Y3PdCd3Ge2 [P-62m, No. 189]; r²SCAN; V_zz(Cd): -7.30 ×10²¹ V/m²; η_Q(Cd): 0.54; V_zz(Ge): -8.39 ×10²¹ V/m²; η_Q(Ge): 0.00; size of the Ge NMR quadrupolar coupling C_Q: 39.8 MHz; highest ν_NQR(Ge): 6.63 MHz
Cu3Al [R-3m, No. 166]; r²SCAN; copper 3d occupation number per atom: 9.8; centre of gravity of the occupied Cu 3d states with respect to the Fermi energy: -3.33 eV; aluminum 3p occupation number per atom: 2.8; centre of gravity of the occupied Al 3p states with respect to the Fermi energy: -4.26 eV